Calculated properties

Formula; System; Theory; Remark; Result
bare (100) face of Si with tilted dimers in p(2×2) periodicity; one impact of a neutral 50 eV Xe atom, perpendicular incidence, nominal impact point 0.1 Å from the topmost Si, incidence axis 0.10 Å from Si in the top layer and 1.82 Å from Si 1.4 Å below that layer, T_s = 0 K; r²SCAN molecular dynamics; "the slab is thin for this impact; one trajectory, not a mean"; greatest depth of the Xe (below the host's highest atom, negative above it) 5.56 Å
pristine monoclinic HfO₂(1̄11); one impact of a neutral 50 eV Xe atom, normal incidence, aimed 0.1 Å from the highest Hf atom, on a line passing 1.69 Å from O at the top and 0.10 Å from Hf 0.9 Å below the top, slab at 0 K; r²SCAN molecular dynamics; one trajectory, not a mean; "greatest depth of the Xe (below the host's highest atom, negative above it) -0.56 Å; closest approach of the projectile to any Hf atom 1.69 Å; closest approach of the projectile to any O atom 2.14 Å; greatest recoil energy of any of the slab's O atoms 8.55 eV; greatest recoil energy of any of the slab's Hf atoms 35.48 eV"
bare Cu(111); one impact of a neutral 25 eV Xe atom, incident along the normal, on a line that passes 0.71 Å from Cu at the top and 1.90 Å from Cu at the top, slab at 0 K; r²SCAN molecular dynamics; one trajectory, not a mean; "greatest depth of the Xe (below the host's highest atom, negative above it) -0.43 Å; closest approach of the projectile to any Cu atom 1.76 Å; greatest recoil energy of any of the slab's Cu atoms 11.00 eV"